Simulation summary

Crystal  System  Functional  Remark  Result
low-density a-InGaZnO$_4$ model with ρ = 5.24 g·cm⁻³  O atom (bonded to 2 In and 1 Ga; 2.86 Å from the defect) at an O vacancy with one H 2.8 Å away (charge -1; as H on metal; the missing O was bonded to 2 Ga and 2 Zn; the metals nearest to the vacant site are Ga at 1.5 Å, Ga at 1.6 Å, Zn at 2.5 Å, Zn at 2.8 Å and Ga at 3.6 Å)  HSE06 on r2SCAN geometries  such values missed their lab check; a learned potential made the glass; metals trap two of the electrons, and in HSE06 such forms are almost never as stable as charge +1  ¹⁷O quadrupolar coupling constant C_Q 4.81 MHz
amorphous Ga-Zn oxide (Ga:Zn = 5:1)  O atom (bonded to 1 Ga and 2 Zn; to 2 Ga and 1 Zn without the defect; 3.64 Å from the defect) at interstitial H (charge +1; as a hydroxyl; nearest metals Ga at 2.4 Å, Zn at 2.5 Å, Ga at 3.0 Å, Ga at 3.1 Å and Ga at 3.2 Å)  r2SCAN  such values missed their lab check; a learned potential made the glass  ¹⁷O quadrupolar coupling constant C_Q 4.56 MHz; electric field gradient asymmetry parameter 0.70